DFT results

Calculations on SnSTe (space group P2/m) with r²SCAN+rVV10 yield a formation energy of -0.33 eV per atom.
With r2SCAN, we obtain for SrCd5Bi4 (space group P-3m1) (+1% uniaxial strain along [11-20], other dimensions held) a mean distance to the nearest neighbour of 3.062 Å, a shortest distance from Cd to its first shell of neighbours of 2.986 Å and a longest distance from Cd to its first shell of neighbours of 3.345 Å.
Calculations on Fe5B2Ga (space group I4/mcm) (on the lattice of Fe5B2Si) with r2SCAN yield a density of states within about 0.4 eV of the Fermi level of 0.530 states/eV per atom, a spin polarisation near the Fermi level of -31.64 % and a largest spin moment on one atom of 2.426 μB.
Calculations on CrIBr2 (space group C2) (FM) with r2SCAN yield a net magnetic moment of 0.75 μB per atom.